Compound  Space group  System  Method  Remark  Result
α-quartz GeO2  P3121, #152  Y_Ge-Y_Ge pair, charge -1, spin 1/2, about C1 symmetry, nucleus: Ge with 5 O at 1.78 to 1.93 Å, 1.81 Å from the atom with the most spin  r2SCAN on HSE06 geometries  this charge is never the stable one; the isotropic part lacks core polarization  isotropic ⁷³Ge hyperfine constant 22.7 MHz; anisotropic ⁷³Ge hyperfine coupling constant b (A∥ = a + 2b) 0.35 MHz
Ge  Fd-3m  Au on Ge's site at the perfect screw dislocation, Burgers vector 1/2⟨110⟩, line along ⟨110⟩, core structure: glide set, reconstructed with a double period, one defect per 16.1 Å of line  r2SCAN  this method missed its lab check in Si  defect–dislocation binding energy at EF = EV + 0.05 eV, positive for attraction 1.36 eV; defect–dislocation binding energy at EF = EV + 0.15 eV, positive for attraction 1.40 eV
gas-phase ion-pair formation e⁻ + TiF(NMe2) → TiF⁻ + NMe2⁺ (rearranged) + e⁻  -  -  ωB97M-V//ωB97X-D3(BJ)  not checked against measurements  0 K thermochemical threshold energy 8.24 eV
(0001) face of beta-Si3N4 bearing 6.0 NH2 and 6.0 NH species per square nanometre  -  C atom (in a molecule with no bond to the surface; bonded to N and 2 C; C-N 1.35 Å, C-C 1.39 to 1.41 Å) of intact adsorbed benzotriazole, areal coverage of 0.67 per square nanometer  r2SCAN ΔSCF on r2SCAN+rVV10 geometries  its lab check passed, but had no case like this  C 1s core-level binding energy (CLBE, from the surface's pre-adsorption vacuum level, aligned to one measured peak) 290.02 eV